Relaxed structures from a DFT study of HNMe2 adsorbed on β-Si3N4(0001) with 6.0 Si-H and 6.0 NH per nm²

They can include metastable forms and reference structures, such as a clean host or a free molecule. Learned potentials proposed many of the starting structures, and made any amorphous part.

A slab (C2H43N61Si45), relaxed in r2SCAN+rVV10 with the first 60 atoms held:
151
Lattice="13.1581 0 0 -6.5791 11.3953 0 0 0 29" pbc="T T F"
H 10.907 0.976 5
H 6.859 1.361 5
H 1.971 1.461 5
H 4.328 4.775 5
H 0.28 5.159 5
H 8.55 5.26 5
H -2.251 8.573 5
H 6.859 8.957 5
H 1.971 9.058 5
H 4.546 1.866 5.36
H -0.657 2.727 5.36
H 9.268 3.005 5.359
H -2.033 5.664 5.36
H 5.922 6.525 5.36
H 2.689 6.803 5.359
H 4.546 9.463 5.36
H -0.657 10.323 5.36
H -3.89 10.602 5.359
N 8.772 0 6.197
Si 10.487 0.212 6.197
Si 7.731 1.379 6.197
Si 1.52 2.207 6.197
N -0.203 2.392 6.197
N 4.609 2.426 6.197
N 8.752 2.779 6.197
N 2.193 3.798 6.197
Si 3.908 4.011 6.197
Si 1.152 5.177 6.197
Si 8.099 6.006 6.197
N -1.97 6.225 6.197
N 6.376 6.191 6.197
N 2.173 6.577 6.197
N -4.386 7.597 6.197
Si -2.672 7.809 6.197
Si 7.731 8.975 6.197
Si 1.52 9.804 6.197
N -0.203 9.989 6.197
N 4.609 10.023 6.197
N -4.406 10.375 6.197
N 4.386 0 7.649
N 10.985 1.02 7.649
N 1.97 1.372 7.649
N 6.782 1.406 7.649
Si 5.059 1.591 7.649
Si -1.152 2.42 7.649
Si 9.251 3.586 7.649
N -2.193 3.799 7.649
N 4.406 4.818 7.649
N 0.203 5.205 7.649
N 8.549 5.171 7.649
Si -1.52 5.389 7.649
Si 5.427 6.218 7.649
Si 2.672 7.384 7.649
N 4.386 7.597 7.649
N -2.173 8.617 7.649
N 1.97 8.969 7.649
N 6.782 9.003 7.649
Si 5.059 9.188 7.649
Si -1.152 10.017 7.649
Si -3.908 11.183 7.649
N 8.772 0.001 9.113
Si 10.49 0.202 9.095
Si 7.74 1.387 9.094
Si 1.506 2.21 9.096
N -0.219 2.392 9.101
N 4.616 2.412 9.104
N 8.759 2.791 9.101
N 2.193 3.797 9.113
Si 3.908 3.999 9.094
Si 1.16 5.184 9.094
Si 8.088 6.01 9.094
N -1.963 6.212 9.103
N 6.36 6.19 9.104
N 2.182 6.589 9.103
N -4.386 7.597 9.112
Si -2.669 7.798 9.095
Si 7.741 8.983 9.094
Si 1.509 9.809 9.094
N -0.219 9.991 9.105
N 4.616 10.009 9.104
N -4.397 10.389 9.105
N 10.969 1.018 10.535
N 1.97 1.39 10.54
N 6.795 1.394 10.537
N 4.384 4.817 10.535
N 0.214 5.19 10.533
N 8.557 5.186 10.533
N -2.193 8.614 10.537
N 1.981 8.987 10.534
N 6.794 8.983 10.534
Si 5.077 1.591 10.57
Si -1.159 2.407 10.57
Si 9.246 3.601 10.564
Si -1.502 5.386 10.566
Si 5.417 6.201 10.567
Si 2.665 7.4 10.566
Si 5.079 9.184 10.566
Si -1.163 10.001 10.569
Si -3.919 11.201 10.571
N 4.385 0.001 10.685
N -2.194 3.798 10.668
N 4.387 7.595 10.68
Si 10.48 0.247 12.006
Si 7.708 1.352 12.008
Si 1.538 2.202 12.012
N -0.161 2.39 11.961
N 4.603 2.491 11.955
N 8.714 2.74 11.953
Si 3.892 4.05 12.008
Si 1.122 5.151 12.007
Si 8.138 5.992 12.006
N 6.433 6.162 11.952
N -1.976 6.279 11.954
N 2.125 6.541 11.95
Si -2.68 7.841 12.01
Si 7.703 8.942 12.007
Si 1.561 9.794 12.007
N -0.145 9.963 11.953
N 4.605 10.081 11.952
N -4.459 10.336 11.955
N 8.775 0 12.162
N 2.189 3.799 12.167
N -4.385 7.593 12.162
H 4.524 1.925 12.79
H -0.627 2.812 12.769
H 9.29 2.931 12.764
H -2.028 5.707 12.788
H 5.977 6.487 12.794
H 2.638 6.771 12.792
H 4.544 9.52 12.792
H -0.598 10.296 12.794
H -3.946 10.565 12.796
H 10.957 1.02 13.174
H 1.997 1.397 13.168
H 6.792 1.366 13.172
H 4.364 4.839 13.17
H 0.211 5.18 13.169
H 8.576 5.188 13.169
H -2.208 8.626 13.174
H 2.006 8.993 13.17
H 6.787 8.956 13.171
N -1.529 3.341 14.654
H 10.881 2.664 14.753
H 10.276 4.934 14.835
H -0.116 1.81 14.865
H 0.522 3.449 15.043
H -1.177 5.361 15.051
C -0.326 2.799 15.275
C -1.934 4.602 15.262
H -0.402 2.718 16.37
H -2.05 4.54 16.355

A slab (C2H43N61Si45), relaxed in r2SCAN+rVV10 with the first 60 atoms held:
151
Lattice="13.1581 0 0 -6.5791 11.3953 0 0 0 29" pbc="T T F"
H 10.907 0.976 5
H 6.859 1.361 5
H 1.971 1.461 5
H 4.328 4.775 5
H 0.28 5.159 5
H 8.55 5.26 5
H -2.251 8.573 5
H 6.859 8.957 5
H 1.971 9.058 5
H 4.546 1.866 5.36
H -0.657 2.727 5.36
H 9.268 3.005 5.359
H -2.033 5.664 5.36
H 5.922 6.525 5.36
H 2.689 6.803 5.359
H 4.546 9.463 5.36
H -0.657 10.323 5.36
H -3.89 10.602 5.359
N 8.772 0 6.197
Si 10.487 0.212 6.197
Si 7.731 1.379 6.197
Si 1.52 2.207 6.197
N -0.203 2.392 6.197
N 4.609 2.426 6.197
N 8.752 2.779 6.197
N 2.193 3.798 6.197
Si 3.908 4.011 6.197
Si 1.152 5.177 6.197
Si 8.099 6.006 6.197
N -1.97 6.225 6.197
N 6.376 6.191 6.197
N 2.173 6.577 6.197
N -4.386 7.597 6.197
Si -2.672 7.809 6.197
Si 7.731 8.975 6.197
Si 1.52 9.804 6.197
N -0.203 9.989 6.197
N 4.609 10.023 6.197
N -4.406 10.375 6.197
N 4.386 0 7.649
N 10.985 1.02 7.649
N 1.97 1.372 7.649
N 6.782 1.406 7.649
Si 5.059 1.591 7.649
Si -1.152 2.42 7.649
Si 9.251 3.586 7.649
N -2.193 3.799 7.649
N 4.406 4.818 7.649
N 0.203 5.205 7.649
N 8.549 5.171 7.649
Si -1.52 5.389 7.649
Si 5.427 6.218 7.649
Si 2.672 7.384 7.649
N 4.386 7.597 7.649
N -2.173 8.617 7.649
N 1.97 8.969 7.649
N 6.782 9.003 7.649
Si 5.059 9.188 7.649
Si -1.152 10.017 7.649
Si -3.908 11.183 7.649
N 8.772 0.001 9.113
Si 10.489 0.202 9.094
Si 7.739 1.387 9.095
Si 1.506 2.211 9.096
N -0.219 2.393 9.101
N 4.616 2.412 9.105
N 8.759 2.792 9.101
N 2.192 3.798 9.114
Si 3.908 3.999 9.095
Si 1.16 5.184 9.094
Si 8.088 6.009 9.094
N -1.962 6.212 9.102
N 6.36 6.19 9.104
N 2.182 6.589 9.103
N -4.385 7.596 9.113
Si -2.668 7.797 9.095
Si 7.741 8.983 9.094
Si 1.509 9.809 9.094
N -0.219 9.991 9.105
N 4.616 10.009 9.103
N -4.397 10.389 9.105
N 10.968 1.018 10.533
N 1.971 1.39 10.54
N 6.795 1.396 10.538
N 4.383 4.817 10.535
N 0.214 5.194 10.535
N 8.555 5.185 10.534
N -2.189 8.612 10.538
N 1.982 8.988 10.534
N 6.794 8.983 10.534
Si 5.078 1.591 10.57
Si -1.16 2.407 10.569
Si 9.245 3.6 10.565
Si -1.503 5.386 10.565
Si 5.417 6.201 10.567
Si 2.665 7.401 10.565
Si 5.079 9.185 10.566
Si -1.161 10.002 10.57
Si -3.919 11.202 10.571
N 4.385 0.001 10.685
N -2.194 3.799 10.668
N 4.388 7.596 10.679
N 2.127 6.541 11.95
Si 10.483 0.249 12.006
Si 7.71 1.353 12.01
Si 1.535 2.201 12.012
N -0.163 2.387 11.96
N 4.602 2.49 11.955
N 8.72 2.739 11.955
Si 3.891 4.049 12.008
Si 1.123 5.153 12.007
Si 8.136 5.992 12.006
N 6.431 6.161 11.954
N -1.983 6.276 11.954
Si -2.683 7.842 12.009
Si 7.702 8.943 12.007
Si 1.563 9.796 12.007
N -0.143 9.964 11.953
N 4.605 10.081 11.951
N -4.458 10.336 11.954
N 8.777 0.001 12.164
N 2.187 3.799 12.168
N 8.771 7.593 12.162
H 4.529 1.927 12.791
H -0.641 2.781 12.774
H 9.316 2.902 12.758
H -2.111 5.678 12.761
H 5.976 6.49 12.795
H 2.638 6.773 12.791
H 4.547 9.522 12.792
H -0.595 10.301 12.793
H -3.947 10.567 12.796
H 10.963 1.029 13.166
H 1.992 1.396 13.17
H 6.791 1.366 13.171
H 4.363 4.838 13.17
H 0.218 5.193 13.175
H 8.582 5.192 13.169
H -2.211 8.629 13.172
H 2.007 8.992 13.169
H 6.786 8.957 13.17
N -1.48 3.497 14.645
H -1.293 4.489 14.734
H 9.615 3.824 14.843
H 0.568 3.104 14.855
H -0.49 1.699 15.04
H 10.139 2.147 15.062
C -0.384 2.763 15.267
C 10.395 3.189 15.265
H -0.352 2.877 16.361
H 10.398 3.326 16.358

A slab (C2H43N61Si45), relaxed in r2SCAN+rVV10 with the first 60 atoms held:
151
Lattice="13.1581 0 0 -6.5791 11.3953 0 0 0 29" pbc="T T F"
H 10.907 0.976 5
H 6.859 1.361 5
H 1.971 1.461 5
H 4.328 4.775 5
H 0.28 5.159 5
H 8.55 5.26 5
H -2.251 8.573 5
H 6.859 8.957 5
H 1.971 9.058 5
H 4.546 1.866 5.36
H -0.657 2.727 5.36
H 9.268 3.005 5.359
H -2.033 5.664 5.36
H 5.922 6.525 5.36
H 2.689 6.803 5.359
H 4.546 9.463 5.36
H -0.657 10.323 5.36
H -3.89 10.602 5.359
N 8.772 0 6.197
Si 10.487 0.212 6.197
Si 7.731 1.379 6.197
Si 1.52 2.207 6.197
N -0.203 2.392 6.197
N 4.609 2.426 6.197
N 8.752 2.779 6.197
N 2.193 3.798 6.197
Si 3.908 4.011 6.197
Si 1.152 5.177 6.197
Si 8.099 6.006 6.197
N -1.97 6.225 6.197
N 6.376 6.191 6.197
N 2.173 6.577 6.197
N -4.386 7.597 6.197
Si -2.672 7.809 6.197
Si 7.731 8.975 6.197
Si 1.52 9.804 6.197
N -0.203 9.989 6.197
N 4.609 10.023 6.197
N -4.406 10.375 6.197
N 4.386 0 7.649
N 10.985 1.02 7.649
N 1.97 1.372 7.649
N 6.782 1.406 7.649
Si 5.059 1.591 7.649
Si -1.152 2.42 7.649
Si 9.251 3.586 7.649
N -2.193 3.799 7.649
N 4.406 4.818 7.649
N 0.203 5.205 7.649
N 8.549 5.171 7.649
Si -1.52 5.389 7.649
Si 5.427 6.218 7.649
Si 2.672 7.384 7.649
N 4.386 7.597 7.649
N -2.173 8.617 7.649
N 1.97 8.969 7.649
N 6.782 9.003 7.649
Si 5.059 9.188 7.649
Si -1.152 10.017 7.649
Si -3.908 11.183 7.649
N 8.771 0.001 9.112
Si 10.488 0.201 9.094
Si 7.739 1.388 9.095
Si 1.507 2.21 9.096
N -0.218 2.393 9.101
N 4.615 2.411 9.105
N 8.76 2.792 9.102
N 2.192 3.798 9.114
Si 3.909 3.999 9.094
Si 1.161 5.185 9.093
Si 8.088 6.009 9.094
N -1.962 6.212 9.101
N 6.36 6.191 9.103
N 2.182 6.59 9.103
N -4.385 7.597 9.113
Si -2.668 7.797 9.095
Si 7.741 8.983 9.094
Si 1.508 9.809 9.094
N -0.22 9.99 9.105
N 4.617 10.01 9.103
N -4.397 10.389 9.105
N 10.968 1.018 10.531
N 1.969 1.389 10.542
N 6.796 1.397 10.54
N 4.383 4.818 10.534
N 0.214 5.194 10.534
N 8.554 5.185 10.533
N -2.188 8.607 10.541
N 1.981 8.989 10.533
N 6.795 8.984 10.535
Si 5.079 1.59 10.571
Si -1.164 2.407 10.564
Si 9.244 3.601 10.567
Si -1.504 5.386 10.564
Si 5.416 6.203 10.566
Si 2.666 7.404 10.564
Si 5.079 9.188 10.567
Si -1.162 9.999 10.571
Si -3.918 11.2 10.572
N 4.385 -0.001 10.685
N -2.193 3.799 10.663
N 4.387 7.598 10.678
N 2.13 6.545 11.949
Si 10.479 0.253 12.006
Si 7.712 1.358 12.012
Si 1.542 2.203 12.013
N -0.161 2.388 11.958
N 4.6 2.49 11.954
N 8.722 2.742 11.959
Si 3.893 4.051 12.008
Si 1.129 5.157 12.002
Si 8.133 5.989 12.007
N 6.429 6.165 11.951
N -1.986 6.266 11.958
Si -2.681 7.833 12.012
Si 7.704 8.941 12.008
Si 1.562 9.797 12.007
N -0.144 9.962 11.955
N 4.605 10.085 11.951
N -4.457 10.335 11.955
N 8.775 0.002 12.161
N 2.188 3.801 12.165
N 8.772 7.59 12.165
H 4.54 1.931 12.795
H -0.634 2.791 12.761
H 9.299 2.937 12.772
H -2.136 5.652 12.752
H 5.973 6.49 12.794
H 2.641 6.776 12.791
H 4.551 9.529 12.794
H -0.597 10.298 12.795
H -3.937 10.558 12.794
H 10.952 1.036 13.164
H 1.988 1.401 13.176
H 6.793 1.371 13.173
H 4.365 4.837 13.171
H 0.224 5.199 13.172
H 8.569 5.183 13.165
H -2.209 8.621 13.175
H 2.008 8.995 13.169
H 6.786 8.957 13.17
H -0.913 4.366 14.576
N -1.802 3.894 14.71
H -2.777 5.749 14.904
H -0.835 2.044 14.957
C -2.698 4.795 15.428
H 10.655 2.098 15.519
C 11.585 2.667 15.465
H 9.461 4.356 15.468
H -1.228 2.852 16.494
H -2.372 4.993 16.46

A slab (C2H43N61Si45), relaxed in r2SCAN+rVV10 with the first 60 atoms held:
151
Lattice="13.1581 0 0 -6.5791 11.3953 0 0 0 29" pbc="T T F"
H 10.907 0.976 5
H 6.859 1.361 5
H 1.971 1.461 5
H 4.328 4.775 5
H 0.28 5.159 5
H 8.55 5.26 5
H -2.251 8.573 5
H 6.859 8.957 5
H 1.971 9.058 5
H 4.546 1.866 5.36
H -0.657 2.727 5.36
H 9.268 3.005 5.359
H -2.033 5.664 5.36
H 5.922 6.525 5.36
H 2.689 6.803 5.359
H 4.546 9.463 5.36
H -0.657 10.323 5.36
H -3.89 10.602 5.359
N 8.772 0 6.197
Si 10.487 0.212 6.197
Si 7.731 1.379 6.197
Si 1.52 2.207 6.197
N -0.203 2.392 6.197
N 4.609 2.426 6.197
N 8.752 2.779 6.197
N 2.193 3.798 6.197
Si 3.908 4.011 6.197
Si 1.152 5.177 6.197
Si 8.099 6.006 6.197
N -1.97 6.225 6.197
N 6.376 6.191 6.197
N 2.173 6.577 6.197
N -4.386 7.597 6.197
Si -2.672 7.809 6.197
Si 7.731 8.975 6.197
Si 1.52 9.804 6.197
N -0.203 9.989 6.197
N 4.609 10.023 6.197
N -4.406 10.375 6.197
N 4.386 0 7.649
N 10.985 1.02 7.649
N 1.97 1.372 7.649
N 6.782 1.406 7.649
Si 5.059 1.591 7.649
Si -1.152 2.42 7.649
Si 9.251 3.586 7.649
N -2.193 3.799 7.649
N 4.406 4.818 7.649
N 0.203 5.205 7.649
N 8.549 5.171 7.649
Si -1.52 5.389 7.649
Si 5.427 6.218 7.649
Si 2.672 7.384 7.649
N 4.386 7.597 7.649
N -2.173 8.617 7.649
N 1.97 8.969 7.649
N 6.782 9.003 7.649
Si 5.059 9.188 7.649
Si -1.152 10.017 7.649
Si -3.908 11.183 7.649
N 8.772 0.001 9.113
Si 10.489 0.202 9.094
Si 7.739 1.387 9.095
Si 1.508 2.211 9.095
N -0.218 2.392 9.101
N 4.616 2.412 9.105
N 8.759 2.792 9.102
N 2.192 3.798 9.113
Si 3.909 3.999 9.094
Si 1.16 5.185 9.094
Si 8.088 6.01 9.094
N -1.963 6.211 9.101
N 6.36 6.192 9.103
N 2.182 6.59 9.103
N -4.385 7.597 9.114
Si -2.668 7.796 9.096
Si 7.741 8.983 9.094
Si 1.508 9.809 9.094
N -0.22 9.99 9.105
N 4.617 10.01 9.104
N -4.397 10.389 9.105
N 10.97 1.018 10.534
N 1.972 1.389 10.539
N 6.795 1.395 10.538
N 4.383 4.819 10.534
N 0.213 5.191 10.533
N 8.553 5.185 10.535
N -2.19 8.609 10.54
N 1.981 8.989 10.534
N 6.795 8.984 10.535
Si 5.077 1.59 10.57
Si -1.161 2.408 10.565
Si 9.245 3.603 10.565
Si -1.505 5.389 10.569
Si 5.416 6.205 10.566
Si 2.664 7.403 10.566
Si 5.08 9.188 10.568
Si -1.163 9.998 10.571
Si -3.918 11.199 10.571
N 4.386 -0.001 10.685
N -2.193 3.797 10.668
N 4.386 7.599 10.68
N 6.429 6.169 11.95
Si 10.48 0.252 12.006
Si 7.708 1.353 12.009
Si 1.552 2.203 12.01
N -0.153 2.384 11.955
N 4.6 2.491 11.953
N 8.715 2.741 11.954
Si 3.893 4.053 12.007
Si 1.121 5.156 12.006
Si 8.134 5.993 12.008
N -1.986 6.263 11.96
N 2.124 6.545 11.951
Si -2.674 7.827 12.012
Si 7.706 8.941 12.009
Si 1.562 9.796 12.007
N -0.144 9.963 11.954
N 4.607 10.086 11.954
N -4.458 10.337 11.955
N 8.776 0.001 12.162
N 2.189 3.803 12.164
N -4.383 7.591 12.168
H 4.534 1.931 12.793
H -0.592 2.821 12.757
H 9.297 2.929 12.761
H -2.085 5.652 12.774
H 5.974 6.497 12.791
H 2.636 6.775 12.792
H 4.549 9.527 12.794
H -0.599 10.29 12.796
H -3.933 10.555 12.791
H 10.949 1.039 13.169
H 2 1.4 13.172
H 6.791 1.368 13.172
H 4.366 4.839 13.17
H 0.206 5.182 13.166
H 8.552 5.188 13.174
H -2.206 8.625 13.17
H 2.007 8.995 13.17
H 6.787 8.956 13.17
N -2.279 4.564 14.649
H 9.932 4.212 14.739
H -3.002 6.521 14.842
H -1.496 2.629 14.869
H -1.253 6.345 15.03
H -0.33 3.945 15.078
C -1.356 3.63 15.282
C -2.218 5.887 15.261
H -1.479 3.573 16.374
H -2.335 5.864 16.354
